DFT results

r2SCAN run on Mg₃Zr₂NbN₆ (C2/m, monoclinic) finished: mean Bader basin volume (Mg) = 4.8 Å³, mean Bader basin volume (Zr) = 10.4 Å³, mean Bader basin volume (Nb) = 10.4 Å³, mean Bader basin volume (N) = 14.6 Å³
r2SCAN+rVV10 run on Ca11AlBi9 (Iba2) finished: mean Bader basin volume (Ca) = 15.9 Å³, mean Bader basin volume (Al) = 16.1 Å³, mean Bader basin volume (Bi) = 50.9 Å³
r2SCAN run on CaMgPt2Al (I-4m2) finished: mean Bader basin volume (Ca) = 13.8 Å³, mean Bader basin volume (Mg) = 5.6 Å³, mean Bader basin volume (Pt) = 34.6 Å³, mean Bader basin volume (Al) = 8.6 Å³
r2SCAN run on CrGeAsO (Pmc2₁, orthorhombic) finished: mean Bader basin volume (Cr) = 12.6 Å³, mean Bader basin volume (Ge) = 16.2 Å³, mean Bader basin volume (As) = 23.8 Å³, mean Bader basin volume (O) = 13.9 Å³
r2SCAN run on BaPt₆B₃ (P1, triclinic) finished: mean Bader basin volume (Ba) = 22.8 Å³, mean Bader basin volume (Pt) = 20.1 Å³, mean Bader basin volume (B) = 6.9 Å³
r2SCAN run on Ca2MgAu3Zn4 (P-4m2) finished: mean Bader basin volume (Ca) = 14.3 Å³, mean Bader basin volume (Mg) = 7.0 Å³, mean Bader basin volume (Au) = 29.6 Å³, mean Bader basin volume (Zn) = 18.8 Å³
r2SCAN run on La3Tl2Sn5 (Cmmm) finished: mean Bader basin volume (La) = 24.1 Å³, mean Bader basin volume (Tl) = 29.3 Å³, mean Bader basin volume (Sn) = 32.2 Å³
r2SCAN+rVV10 run on RbAgSe (P6₃/mmc, hexagonal) finished: mean Bader basin volume (Rb) = 26.9 Å³, mean Bader basin volume (Ag) = 25.5 Å³, mean Bader basin volume (Se) = 34.1 Å³